DFT results

With r2SCAN+rVV10, we obtain for the band of the Si-O stretch of OH bonded to Si (mixed with the motion of the slab's own bonds; Si-O stretch of O bonded to Mo and Si; the higher in wavenumber of 2 such; 4 modes per cell) at the reacting site after the step O-H* + O-MoOCl3* → (O)2MoOCl2* + HCl (earlier: MoOCl4 binds at O-H and loses Cl as HCl) on amorphous SiO2 with a surface OH density of 4.1 nm⁻² (supercell cross-section 1.5 nm²) (remark: not checked against measurements; one small patch, and a learned potential made the glass; the product may have lower forms) an infrared intensity per cell for polarization perpendicular to the surface of 240 km/mol.